DFT results

With r2SCAN ΔSCF on r2SCAN+rVV10 geometries, we obtain for a W atom (in F5W; bonded to 5 F, and to Al of the surface) of the adsorbed product of the step WF6 → WF5* + F* on pristine Al(111) (coverage 0.91 per nm²) (remark: not checked against measurements; the product may have lower forms; less sure for a transition metal in a compound) a core-level W 4f7/2 binding-energy shift (relative to W bonded to 6 F in gaseous WF6, after adding the adsorbate-free surface's work function) of -8.99 eV, an initial-state part of the W 4f7/2 shift (relative to W bonded to 6 F in gaseous WF6, after adding the adsorbate-free surface's work function) of -4.31 eV and a final-state (screening) part of the W 4f7/2 shift (relative to W bonded to 6 F in gaseous WF6, after adding the adsorbate-free surface's work function) of -4.68 eV.

Calculations on Ce on In's site in ZnInGaO4 (R3m) (ordered model, charge +1, no free-carrier scattering, 1e20 defects/cm³, averaged over directions) with PBEsol (partly with r2SCAN force constants) + T-matrix and Boltzmann transport (remark: the same calculation in r2SCAN missed its lab check on dopants that give free carriers; the real, disordered material conducts heat much less well) yield a lattice thermal conductivity at 300 K (with only the defect's mass change) of 22.5 W/(m K).

With rev-vdW-DF2, we obtain for CHCHCHCHCHCH* → CHCHCHCCHCH* + H* on Rh(100) (remark: this method missed its lab check) an activation barrier from the adsorbed reactant of 0.55 eV.

With PBEsol ΔSCF on r2SCAN+rVV10 geometries, we obtain for an N atom (in a molecule with no bond to the surface; bonded to H, N and C; donating an H bond to N) of intact adsorbed benzotriazole on β-Si3N4 (0001) facet functionalized with NH2 at 6.0/nm² and NH at 6.0/nm² (coverage 0.67 per nm²) (remark: its lab check passed, but had no case like this) a core-level N 1s binding energy (from the vacuum level of the adsorbate-free surface, calibrated to one measured line) of 404.68 eV and a core-level N 1s binding-energy shift (relative to the substrate's own line) of 4.13 eV.

Calculations on crystalline SiGe (F-43m) containing 6.25 Zn_Si impurities per hundred Si sites (1.5×10²¹ cm⁻³) (ordered alloy, periodic array of neutral dopants, at the undoped r2SCAN lattice, site symmetry -43m) with r²SCAN (remark: not checked against measurements) yield a mean nearest-neighbor distance of Zn of 2.417 Å, a displacement of Zn from the lattice site of 0.00 Å and a mean nearest-neighbor distance of the replaced atom in the undoped host of 2.402 Å.

With r2SCAN+rVV10, we obtain for 4H-SiC(0001) with one H on each top Si atom, after adsorbing 4.1 HF per nm² (0.98 nm² cell) (remark: a rebuilt layer, which a real surface needn't reach; from a provisional projection; on the hexagonally stacked one of this polytype's two terraces) a mean ICOHP of the intact back bonds to C before the modification (lifted surface Si bonded to 2 F of the added atoms) of -7.02 eV and a mean ICOHP of the intact back bonds to C after the modification (lifted surface Si bonded to 2 F of the added atoms) of -7.39 eV.

Calculations on CH3COOH(aq) + Si(OH)2(CH3)(OSiH3)(aq) → Si(OH)2(CH3)(OC(O)(CH3))(aq) + SiH3(OH)(aq) (undissociated molecules at 1 mol/L in pure water, no explicit solvent) with LC-ωPBE-D3(BJ)/SMD//B3LYP-D4 (remark: checked against only a few measurements) yield a Gibbs energy of reaction at 25 °C of 24.1 kJ/mol.

With RPBE//rev-vdW-DF2, we obtain for the reaction Mo((CH3)3CN)2(N(CH3)2)* → Mo((CH3)3CN)2* + N(CH3)2* on Si-terminated Mo5Si3(110) an activation barrier from the adsorbed reactant of 0.02 eV.